First-principles data

According to r2SCAN, Bi2TaAsO8 (space group P2/c) has an E_f of -1.86 eV/atom.
At the r2SCAN level, CaCu4In2Sn (space group R-3m) (remark: doubtful: it includes the strain energy of another functional's geometry) shows an E_f of -0.05 eV/atom.